Crystal, Space group, Functional, Bader volume averaged over Mn sites [Å³], Bader volume averaged over C sites [Å³]
C₂Mn₅, C2/c, DFT-r2SCAN, 10.5, 10.0